the reaction CH3N(CH2)CH3* → CH3N(CH)CH3* + H* on Al-terminated D023-ZrAl3(110)
functional: harmonic transition-state theory on r2SCAN+rVV10//rev-vdW-DF2
remark: the same calculation in rev-vdW-DF2 missed its lab check on barriers
log10 of the forward rate coefficient in s⁻¹ at 200 °C: -0.9
log10 of the forward rate coefficient in s⁻¹ at 300 °C: 1.5
log10 of the forward rate coefficient in s⁻¹ at 400 °C: 3.2
log10 of the reverse rate coefficient in s⁻¹ per surface site at 300 °C, for unit coverages of the reacting species: 7.7

InAlP2 in P-4m2, Ag on Al's site, in the growth that favours it most, with chemical potentials relative to the elements of 0 eV for Ag and -1.42 eV for Al
functional: r2SCAN with HSE06 band edges
remark: the defect may not keep this charge in a larger cell; not checked against measurements
formation energy (charge +3, Fermi level at VBM): 2.51 eV

the reaction NH3* → NH2* + H* on Mo(321) precovered with 1.2 PhEt per nm², 1.67 nm² cell, PhEt: ethylbenzene
functional: RPBE//rev-vdW-DF2
activation barrier relative to the adsorbed reactant: 0.79 eV
reverse Ea relative to isolated adsorbed products: 2.11 eV

layered hexagonal (held flat) ZnS with Cd on 50% of the cation sites, stress-free, one quasi-random Zn24Cd24S48 cell
functional: r2SCAN+rVV10
mean atomic charge of Zn from Bader analysis: 1.00 e
mean atomic charge of Cd from Bader analysis: 0.98 e
mean atomic charge of S from Bader analysis: -0.99 e

rutile GeO₂ in P4₂/mnm, Y(Ge), charge 0, spin 1/2, about Cs symmetry, nucleus: O with 2 Ge at 1.93 to 1.96 Å and 1 Y at 2.30 Å, with the most spin
functional: DD-PBE0 on HSE06 geometries
isotropic part of the ¹⁷O hyperfine tensor: -51.0 MHz
anisotropic part b of the ¹⁷O hyperfine interaction (A∥ = a_iso + 2b): -121 MHz
¹⁷O CQ: -12.0 MHz
spin-up minus spin-down electron count in the atom's Voronoi cell: 0.792 electrons

post-reactive complex for SnCl₂ + AlI₃ → SnClI + AlClI₂ (ligand exchange, gas phase), singlet
functional: ωB97X-D3(BJ)
Sn-Cl internuclear distance for the bond broken in going from reactants to products: 5.18 Å
Sn-Cl Mayer bond order (bond broken by the reaction): 0.00
Al-I internuclear distance for the bond broken in going from reactants to products: 4.37 Å
Al-I Mayer bond order (bond broken by the reaction): 0.00
r_Sn–I (bond formed during the reaction): 2.67 Å
bond order (Mayer) of the Sn–I bond formed on going from reactants to products: 1.14

a P vacancy with added F near the interface of Al2O3 on In-terminated InP(001), 2.0 Å into the InP from interface 1, the upper cation-terminated (001) face of InP against Al2O3
functional: DFT-r2SCAN
remark: one site in one model; includes a wider rearrangement of the stack; not checked against measurements
E_bind(F) referenced to F interstitial 9.1 Å deep in InP, EF at valence-band maximum of InP, positive for binding: 1.86 eV

bare Al(111), ordered monolayer of the phosphonic acid C12H11O3P (R-PO(OH)2 → RPO3H* + ½ H2, R = biphenyl-4-yl), 3.63 molecules per nm², 1 per cell
functional: optB88-vdW on rev-vdW-DF2 geometries
remark: this kind of calculation missed its lab check; such changes were mostly too negative; noisy by about 0.05 eV; a thicker slab binds a little more weakly
work function shift ΔΦ on coating: -1.63 eV

As at the Cu/β-Si₃N₄ coincidence phase boundary, (111) plane of Cu against (0001) plane of β-Si₃N₄, most stable site, one solute atom per 0.50 nm², matched at 9:1 surface cells, rotated by 0°, Si3N4 strained by -0.3% and -0.3%
functional: DFT-r2SCAN
remark: an idealized interface, with no sites tried inside the Si3N4
nearest Cu neighbour distance from the As solute: 2.49 Å
Bader charge of the As solute: -0.38 e
Hirshfeld magnetic moment on the As solute atom: 0.00 μB
Voronoi atomic volume of segregated As: 13.4 Å³

zinc-blende GaP in F-43m, Tc on Ga's site, charge -1, spin 1/2, about C3v symmetry, nucleus: Ga with 4 P at 2.34 to 2.36 Å, 3.79 Å from the atom with the most spin, mean of 3 alike
functional: DFT-HSE06
remark: rough, as it's sensitive to the k-mesh; the isotropic part lacks core polarization
isotropic hf interaction constant a of ⁶⁹Ga: -27.0 MHz
⁶⁹Ga anisotropic hyperfine parameter b (A∥ = a + 2b): -1.75 MHz

amorphous In-Ga-Zn oxide (In:Ga:Zn = 1:1:2), O atom (bonded to 2 In, 1 Ga and 1 Zn; 2.92 Å from the defect) at interstitial H (charge -1; as H on metal; nearest metals Zn at 1.8 Å, Zn at 1.8 Å, Zn at 2.5 Å, Zn at 2.7 Å and In at 3.0 Å)
functional: LAK on r2SCAN geometries
remark: such values missed their lab check; a learned potential made the glass; usually not the lowest form at this charge
electric quadrupole coupling constant C_Q of the O-17 nucleus: 2.67 MHz

alpha-GaN, P(N)-Mn(Ga), charge +2, spin 1, about C3v symmetry, nucleus: Mn with 3 N at 1.80 Å and 1 P at 2.16 Å, part of the defect and with the most spin
functional: DFT-HSE06
remark: transition-metal guests' couplings missed their lab check; the orbital term is left out, and may be large
manganese-55 hyperfine tensor eigenvalue closest to zero: 30.6 MHz
principal value of A(⁵⁵Mn) with the second-largest magnitude: -93.7 MHz
strongest principal component of the manganese-55 hyperfine interaction: -93.7 MHz
contact hyperfine coupling of manganese-55 arising from core spin polarization: -290 MHz

Mo3Si in Pm-3n, free-standing 0.64 nm diameter [110] nanowire, 15 atoms per repeat, as Mo11Si4
functional: PBEsol on rescaled r2SCAN geometries
remark: functionals differ widely on its moments; its moments gain little, and may vanish with more k-points
maximum magnetic moment per atomic site: 0.00 μB

SnF₄(001) surface, top Sn atom (originally bonded to 6 F) carrying 1 Br (the surface has 1 F fewer), 1.65 nm² cell
functional: r2SCAN+rVV10
QTAIM charge of the Sn atom: 2.61 e
displacement of the Sn atom toward the vacuum: 0.10 Å
length of the shortest bond between Sn and a surface atom: 2.05 Å
no. of Sn-surface bonds left: 4

zinc-blende ZnSe, Cu(Zn), net spin 1 μB at charge 0 and 0 μB at charge -1
functional: DFT-r2SCAN
configuration coordinate displacement ΔQ for the 0/-1 transition: 1.84 amu^½ Å
maximum ionic displacement between the 0 and -1 charge states: 0.07 Å

clean (111) surface of rhodium, surface Rh atom (bonded to 9 Rh, and to C and Cr of the adsorbate; level with the adsorbate-free surface's top heavy atom; one of 3 alike) beside reacted Cr(CO)6 (split into C4CrO4 (on Rh) and 2 × CO (on Rh)), coverage 1.01 per nm²
functional: r2SCAN+rVV10
remark: other products may be lower
smallest bond length d(Rh–Rh): 2.61 Å
length of the longest rhodium–rhodium bond: 2.90 Å
Rh–C bond length to the adsorbate: 2.08 Å
Rh–Cr bond length to the adsorbate: 2.43 Å

Ti(OiPr)4 adsorbed on fluorinated bixbyite In2O3(111), with 3.4 bridging F per nm², coverage 0.56 per nm², intact
functional: r2SCAN+rVV10
remark: a bond of the surface opens
E_def(surface): 0.38 eV
ΔE_def of the adsorbate: 0.83 eV
interaction energy of the strained adsorbate and surface in the distortion/interaction analysis: -4.13 eV
nonlocal dispersion contribution to the adsorption energy: -1.01 eV

thermal ALD of CuAl on Al/Cu-terminated η2-CuAl(001) (axes b < c < a) from [Cu(iPr-amd)]2, then Al(CH3)2Cl, then H2, doses: 10 Pa for 2 s then 100 Pa for 10 s then 100 Pa for 10 s, with 5 s purges, iPr-amd: N,N'-diisopropylacetamidinate
functional: a mean-field microkinetic model on rev-vdW-DF2 (worse than guessing on published processes)
remark: this model missed its lab check; growth from the precursor alone may be false; the precursor already loosens a ligand as it lands; the model has no sink for the precursor's carbon, so any that stays limits growth; saturation is unsure, as dense layers rebuild the surface; self-limited growth, off the film's composition, with solid C favoured; not yet steady
net GPC (Al, 300 °C): 0.16 atoms/nm²
net GPC (Cu, 300 °C): 0.36 atoms/nm²

Fe on Zr's site in free-standing monolayer 1T-ZrSe2
functional: DFT-HSE06
remark: such values missed their lab check
trap level Et − Ev (-1/-2): 1.03 eV
trap depth Ec − Et (-1/-2): 0.17 eV
vacuum-aligned ε(-1/-2): -5.15 eV

an O vacancy near the interface of amorphous ZrO2 on amorphous Al2O3, 1.9 Å into the amorphous Al2O3 from interface 1, at a site bonded to 3 Al
functional: DFT-r2SCAN
remark: one site in one model; shallow levels aren't counted; includes a wider rearrangement of the stack; a lower structure may be missing
stable charge state at the VBM of amorphous ZrO₂: 2 e
stable charge state at the CBM of amorphous ZrO₂: 0.00 e

splitting of Hf(OH)₃-OHf(OH)₃ (model cluster for HfO₂) at its Hf–O bond by the HF₂⁻ anion together with the NH₄⁺ cation in aqueous medium, 3 further explicit waters, etchant at 1 mol/L, its parts already together, a path on which the metal first binds the new group
functional: r2SCAN-D4/SMD//B3LYP-D4
remark: this method missed its lab check; the metal has fewer neighbors than in many solids, so may react far more easily than its film; the metal may hold too few waters; ωB97M-V's barriers on metals are below measured ones; forms with a further bridge, which can be much lower, were left out
largest free energy barrier at 25 °C measured from the reactants or any preceding minimum: 47.0 kJ mol⁻¹
log10 of the Eyring rate constant per bond (s⁻¹) at 25 °C and 1 M preassociated etchant: 4.6

monoclinic ZrO₂ in P2₁/c, N(O)-N(O), charge -1, spin 1/2, on the O site with 4 Zr at a mean 2.21 Å and the O site with 4 Zr at a mean 2.21 Å, about Ci symmetry, nucleus: Zr with 5 O at 2.07 to 2.30 Å and 2 N at 2.12 to 2.26 Å, 2.12 Å from the atom with the most spin, mean of 2 alike
functional: DD-PBE0 on HSE06 geometries
remark: this charge is never the stable one; the isotropic part is numerically unsure by about 3 MHz; the isotropic part lacks core polarization
⁹¹Zr isotropic hyperfine coupling constant: 10.8 MHz

180-degree domain wall lying in (010) in ferroelectric Pca21 Hf₀.₉₄₄Y₀.₀₂₈Nb₀.₀₂₈O₂, with the tetragonal pattern kept and the polar layers in register, one random arrangement of 216 sites
functional: r2SCAN+rVV10
lattice parameter a of a single domain: 5.236 Å
lattice constant b (of a single domain): 5.025 Å
c_single-domain: 5.049 Å

Ge solute at the Σ13 (31-40)/[0001] symmetrical tilt grain boundary of hcp Ru, substituting on the most compressed Ru site, one solute atom per 0.83 nm²
functional: DFT-r2SCAN
remark: this method missed its lab check
energy of the segregated solute minus that of the solute on a substitutional site in bulk Ru: -0.79 eV